compound & case & theory & remark & result \\
\hline
Ge(111), with one H on each top Ge atom & etch step (*Ge)SiH3 + HF(g) → *GeH + SiH3F(g) (HF breaking the last Si-Ge back bond), 1.25 nm² cell & r2SCAN+rVV10 & its k-points omit Γ, so the gap may be too wide & lowest unoccupied energy level of the slab relative to vacuum after the reaction step and removal of any gaseous product -3.20 eV \\
amorphous multicomponent oxide with In, Ga and Zn cations in a mole ratio of 3:1:1 & O atom (bonded to 2 In and 2 Ga; to 2 In and 1 Ga without the defect; 3.71 Å from the defect) at an O vacancy with one H 2.1 Å away (charge -1; as H on metal; the missing O was bonded to 1 In and 3 Zn; the metals nearest to the vacant site are Zn at 1.6 Å, Zn at 1.9 Å, In at 2.0 Å, Zn at 2.7 Å and Zn at 3.3 Å) & DFT-r2SCAN & not checked against measurements; a learned potential made the glass; it may ionize in a larger cell; metals trap two of the electrons, and in HSE06 such forms are almost never as stable as charge +1; without the cell's charged background, about 0.2 eV higher per unit of positive charge; with the core hole its sign may differ & O 1s binding energy shift in the initial-state approximation, relative to the O mean in the pristine film 0.30 eV; initial-state O 1s core-level binding energy shift relative to the same atom in the defect-free structure -0.34 eV \\
Si$_3$H$_8$* → SiH$_3$SiH$_2$SiH$_2$* + H* on Cl-precovered Ni/Si-terminated NiSi(111) (6.9 Cl/nm²) & periodic surface cell of 1.16 square nanometres & RPBE//rev-vdW-DF2 & not checked against measurements; an adsorbed state may be short-lived; the layer rearranges into a higher form than its reference, and a lower one may exist & reaction energy for separately adsorbed reactants and products -0.05 eV \\
gas-phase dissociative attachment (e + CF$_3$CHFCF$_3$ → CF$_3$ + CF$_3$CHF⁻) & parent molecule: 1,1,1,2,3,3,3-heptafluoropropane & CCSD(T)//ωB97X-D3(BJ) & not checked against measurements & thermodynamic threshold (T = 0 K) 2.54 eV \\